Compound & Space group & Functional & Bulk modulus [GPa] \\
\hline
Sc4Pt3Ge & R-3m & r²SCAN & 133 \\
YSc2Mg6 & P6/mmm & r²SCAN & 44 \\
Hf3ZrSi2 & Fmm2 & r²SCAN & 144 \\
tetragonal ZrCu₄Si₂ & #136 & r²SCAN & 158 \\
rhombohedral Y₃Ag₄AsS₈ & #166 & r²SCAN & 71 \\
trigonal PtAu₂ & #164 & r²SCAN & 191 \\
trigonal Ba₂FeNbO₆ & #164 & r²SCAN+U & 143 \\
Bi2MnRhO8 & Cmmm & r²SCAN & 179 \\
TiSn2O6 & P42/mnm & r²SCAN & 217 \\
tetragonal Y₅Bi₄Te & #87 & r²SCAN+rVV10 & 62 \\
cubic Nb₁₅Rh & #221 & r²SCAN & 183 \\
V4NiRh4 & I4/mmm & r²SCAN & 218 \\
tetragonal Ti₃ZnGa₂ & #123 & r²SCAN & 122 \\
tetragonal Sr₂Ir₃AuGa₄ & #115 & r²SCAN & 111 \\
monoclinic V₃W₆Mo₂ & #12 & r²SCAN & 279 \\
SnNbSe2 & P-6m2 & r²SCAN & 65 \\
SnGeS3 & P21/c & r²SCAN+rVV10 & 19 \\
Ti4NiAg & P4/mmm & r²SCAN & 131 \\
TiPdPt6 & P4/mmm & r²SCAN & 254 \\
Ca4Pd2Ag3 & P-3m1 & r²SCAN & 48 \\
Y3MgAg2 & P4/mmm & r²SCAN & 57 \\
orthorhombic BiCoO₃ & #62 & r²SCAN+U & 164 \\
V2Rh3Zn & P4/mmm & r²SCAN & 215 \\
triclinic CsH₃P₂O₆ & #2 & r²SCAN & 20 \\